Calculations on PdMg₅ (space group P6̄2m) with r²SCAN yield a permittivity at 633 nm (ε1) of -23 and a permittivity at 633 nm (ε2) of 25.